Calculated properties

Compound & System & Functional & Shortest Bi-Bi distance within the cluster [Å] & Shortest distance to a surface H atom [Å] & Net Bader charge on the cluster [e] & Net Hirshfeld spin moment on the cluster [μB] & Adhesion energy against the free cluster frozen in this shape (positive if bound) [eV] \\
\hline
a 3-atom Bi cluster on Si(111), with one H on each top Si atom & lowest heaped or upright form & r²SCAN+rVV10 & 2.87 & 2.97 & 0.09 & 0.9 & 0.40 \\